GGA-PBEsol gives rhombohedral CaO6Sb2Sn (R3) a bulk modulus of 37 GPa.
MACE-MPA-0 (machine-learned potential) predicts that orthorhombic ordered Ba0.5Sr0.5MnSnSb (Amm2) has a bulk modulus of 43 GPa.
GGA-PBEsol gives orthorhombic CaLaPt (Cmcm) a bulk modulus of 42 GPa.
GGA-PBEsol predicts that cubic AgSr2Zn (Fm-3m) has a bulk modulus of 31 GPa.
GGA-PBEsol gives trigonal NbS6Ta5 (P-31m) a bulk modulus of 215 GPa.
GGA-PBEsol gives tetragonal ordered Ta0.5Nb0.5SiAs (P4mm) a bulk modulus of 170 GPa.
GGA-PBEsol gives tetragonal Ir2MgTa (P4/mmm) a bulk modulus of 174 GPa.
r²SCAN predicts that monoclinic ordered K1.5Rb0.5InSb (Pm) has a bulk modulus of 15 GPa.
HSE06 gives orthorhombic HfN3Ti2 (Immm) a bulk modulus of 289 GPa.
Stillinger-Weber (force field) gives CdZn5Te6 (R3m) a bulk modulus of 50 GPa.
GGA-PBEsol gives Pb2SbBr (R-3m) a bulk modulus of 37 GPa.
GGA-PBEsol gives Nb4Ru3Mo2 (P-3m1) a bulk modulus of 246 GPa.
GGA-PBEsol gives rhombohedral Br2Li4NNa (R-3m) a bulk modulus of 34 GPa.
WC predicts that tetragonal HgKNaTe2 (I-4m2) has a bulk modulus of 23 GPa.
PET-OMAD-S (machine-learned potential) gives SrCa3Hg8 (Cm) a bulk modulus of 43 GPa.
GGA-PBEsol predicts that anatase (O2Ti) has a bulk modulus of 191 GPa. Measurements on it find a bulk modulus of 183 GPa (anatase).